CuInS2(110) on an AlP(110) substrate by r2SCAN+rVV10 with dielectric-dependent hybrid r2SCAN band edges (remark: this method missed its lab check) -> conduction offset (film less substrate) -0.81 eV
HfO2(010) (Pbca)/ZrN(100) by r2SCAN+rVV10 (remark: an idealized interface; this method failed its lab check) -> inverse interface capacitance with relaxed ions 0.7 m²/F, added equivalent oxide thickness with relaxed ions 0.2 Å
interface between Ti2N and O-terminated diamond(100) by r2SCAN with HSE06 band edges (remark: this method failed its lab check) -> electron barrier 3.11 eV, hole barrier 2.19 eV
SrZrxSn1−xO3 (x = 0.25)/LaScO3 (substrate: SrZr0.25Sn0.75O3(001)) by a dielectric-dependent hybrid with spin–orbit coupling -> hole barrier from the first layer into the second -0.574 eV, calculated first layer's gap 5.327 eV, calculated second layer's gap 6.160 eV
PdTe2/single-layer SnSe junction by r2SCAN+rVV10 -> unrelaxed work of separation 0.417 J/m², spacing 3.144 Å, work function of the contact 4.808 eV, change of vacuum level on adding the sheet -0.354 eV
Ti2AlN(0001)/TeO2(110) by r2SCAN+rVV10 (remark: this method failed a lab check: work of separation) -> work of separation 6.17 J/m²
Pb(111) on top of Hf-terminated orthorhombic perovskite-structured SrHfO3(101) by r2SCAN+rVV10 with HSE06 band edges -> electron barrier 2.65 eV
interface between Nb4N5 and 4H-SiC(0001) by r2SCAN with HSE06 band edges (remark: this method failed its lab check) -> electron barrier 1.17 eV, hole barrier 1.96 eV